{"formula": "rock-salt TaC", "sg": "Fm-3m", "xc": "SevenNet-l3i5 (machine-learned potential)", "remark": "without LO-TO splitting", "highest Γ-point phonon frequency [1/cm]": 495}
{"formula": "Au2GaNiSc4", "sg": "R-3m, rhombohedral", "xc": "PBEsol", "remark": "without LO-TO splitting", "highest Γ-point phonon frequency [1/cm]": 235}
{"formula": "MnNi4Sc", "sg": "F-43m, cubic", "xc": "SevenNet-0 (machine-learned potential)", "remark": "without LO-TO splitting", "highest Γ-point phonon frequency [1/cm]": 352}
{"formula": "Cu2Ge4VZr", "sg": "P4mm, tetragonal", "xc": "PBEsol", "remark": "without LO-TO splitting", "highest Γ-point phonon frequency [1/cm]": 266}
{"formula": "Ag6CdIn", "sg": "P4/mmm, tetragonal", "xc": "PBEsol", "remark": "without LO-TO splitting", "highest Γ-point phonon frequency [1/cm]": 161}
{"formula": "AlCuTe2", "sg": "Pmn21, orthorhombic", "xc": "PBEsol", "remark": "without LO-TO splitting", "highest Γ-point phonon frequency [1/cm]": 344}
{"formula": "LaPtSn2", "sg": "P21/m, monoclinic", "xc": "SevenNet-0 (machine-learned potential)", "remark": "without LO-TO splitting", "highest Γ-point phonon frequency [1/cm]": 184}
{"formula": "AuCu2La", "sg": "R3m, rhombohedral", "xc": "SevenNet-l3i5 (machine-learned potential)", "remark": "without LO-TO splitting", "highest Γ-point phonon frequency [1/cm]": 165}